A tellurium dopant on a selenium site (next to 1 Pd and 3 Rh) in PdRh5Se8 (No. 22) (1 in 16) was studied in DFT (PBEsol), where its lattice parameter a equals 10.25 angstrom, its b-axis length equals 10.29 angstrom, its lattice parameter c equals 10.36 angstrom, its average bond length at the dopant site (4 nearest neighbors) equals 2.568 angstrom and its volumetric strain based on volume per atom equals 1.140 %.
Within r2SCAN meta-GGA, PtLaGe2 (No. 11) is found to have a lattice parameter a of 4.430 angstrom, a b-axis length of 4.432 angstrom, a lattice parameter c of 8.897 angstrom, a D_calc of 9.407 g/cm^3, an average nearest-neighbor distance of 2.692 angstrom and a mean separation ⟨d⟩ between platinum and its 5 closest neighbors of 2.514 angstrom.
Within DFT (PBEsol), ZrPd4Al3 (R-3m) is found to have a lattice parameter a of 4.308 angstrom, a lattice parameter c of 22.89 angstrom, a D_calc of 8.095 g/cm^3, an average nearest-neighbor distance of 2.576 angstrom and a shortest interatomic distance of 2.470 angstrom.
Within r2SCAN meta-GGA, S substituting for O in Nb2O2F3 (C2/c) (1 in 8) is found to have a lattice parameter a of 13.09 angstrom, a b-axis length of 5.289 angstrom, a lattice parameter c of 5.774 angstrom, an average bond length at the dopant site (3 nearest neighbors) of 2.298 angstrom and a volumetric strain based on volume per atom of 4.473 %.